With rev-vdW-DF2, we obtain for Zr2SiGeO8 (I-4m2) (+1% biaxial strain in the (110) plane) a computed smallest direct gap of 4.903 eV.